According to DFT-r2SCAN, Th(AsO4)Cl in C2/m has a mean Bader atomic volume of thorium of 17.7 Å^3, a mean Bader atomic volume of arsenic of 7.8 Å^3, a mean Bader atomic volume of oxygen of 15.9 Å^3 and a mean Bader atomic volume of chlorine of 29.8 Å^3. According to r²SCAN+rVV10, BaAgBiSe3 in P2_1/m has an elastic modulus c46 of -1.6 GPa. At the r²SCAN+rVV10 level, Ba2Ag3Te4 in Cmce shows a V_zz(Ba) of -2.75 ×10²¹ V/m², a η of the EFG at Ba of 0.15, a Ba NQCC (absolute value) of 15.7 MHz and a position of the highest-frequency peak in the barium NQR spectrum of 7.86 MHz. At the r²SCAN+rVV10 level, SeF in P1 shows a mean net atomic charge of Se from Bader analysis of 0.67 e and a mean net atomic charge of F from Bader analysis of -0.67 e.